Calculated properties

Compound & System & Theory & Remark & Adsorption energy of the intact molecule, negative when bound [eV] \\
\hline
H-covered Ru(0001) (1 ML, fcc sites) & MoF6 adsorbed, 1.01 nm² of surface per supercell & rev-vdW-DF2//r²SCAN+rVV10 & not checked against measurements; a structure isn't fully relaxed & -0.47 \\
amorphous HfO2 with 6.7 OH per nm² & (dimethylamino)dimethyl(3,3,3-trifluoropropyl)silane adsorbed, 1.19 nm² cell & ωB97M-V//r²SCAN+rVV10 & not checked against measurements; one patch of a glass that a learned potential made & -1.51 \\
bare W(110) & tetrakis(dimethylamido)zirconium adsorbed on a full inhibitor layer of aniline (bound by aniline → C6H6N* + ½ H2; 2.7 per nm²), 1.48 nm² cell & rev-vdW-DF2//r²SCAN+rVV10 & not checked against measurements & -0.85 \\
bare TiN(100) & H2 adsorbed on a full inhibitor layer of trichloro(propyl)silane (bound by Si(nPr)Cl3 → SiC3H7Cl2* + Cl*; 1.7 per nm²), 1.78 nm² cell & r²SCAN+rVV10 & this method missed its lab check on layers' densities and losses & -0.32 \\
bare Cu(111) & RuO4 adsorbed on a full inhibitor layer of butyltrihydroxysilane (bound by Si(nBu)(OH)3 → SiC4H11O3* + ½ H2; 5.4 per nm²), 1.48 nm² cell & optB88-vdW//r²SCAN+rVV10 & not checked against measurements; the reference layer relaxed to a lower form & -0.50 \\
amorphous Si3N4 with 4.3 NH2 and 4.3 NH per nm² & bis(ethylcyclopentadienyl)ruthenium adsorbed on a full inhibitor layer of pinacolborane (bound by HBpin + H* → BC6H12O2* + H2; 1.7 per nm²), 1.16 nm² cell & optB88-vdW//r²SCAN+rVV10 & not checked against measurements; one patch of a glass that a learned potential made; the slab has a lower form & -0.98 \\
(101)-oriented α-cristobalite SiO$_{2}$ with single ≡Si–OH groups at a surface concentration of 4.9 nm⁻² & MoCl5 adsorbed on a full inhibitor layer of (dimethylamino)trimethylsilane (bound by SiMe3(NMe2) + H* → SiC3H9* + C2H7N; 2.5 per nm²), 1.63 nm² of surface per supercell & optB88-vdW//r²SCAN+rVV10 & not checked against measurements & -0.63 \\
amorphous MoO3 with 4.1 OH per nm² (a model of molybdenum's native oxide) & tetrakis(dimethylamido)hafnium adsorbed on a full inhibitor layer of butanethiol (bound by BuSH + OH* → C4H9S* + H2O; 4.1 per nm²), 1.46 nm² cell & rev-vdW-DF2//r²SCAN+rVV10 & not checked against measurements; one patch of a glass that a learned potential made & -0.83 \\
amorphous Al$_{2}$O$_{3}$ with 7.2 OH per nm² after the reaction O-H* + Ru(EtCp)(dmpd) → O-Ru(EtCp)* + Hdmpd & H2 adsorbed, 1.11 nm² of surface per supercell & optB88-vdW//r²SCAN+rVV10 & not checked against measurements; a bond of the adsorbed molecule is much longer than in the gas; one patch of a glass that a learned potential made; the slab has a lower form & -0.11 \\